Computed values

| Crystal | Space group | Case | Theory | Remark | net magnetic moment μ [μB per atom] |
|---|---|---|---|---|---|
| VMnSi2 | F-43m | - | r²SCAN | doubtful | 0.21 |
| NiCo3 | Pm-3m | at the lattice parameters of MoCo3 | OFR2 | - | 1.47 |
| Hf2VSSe5 | P3m1 | - | r2SCAN+rVV10 | - | 0.12 |
| WV2S2Se4 | Cm | - | PBEsol+SOC | - | 0.12 |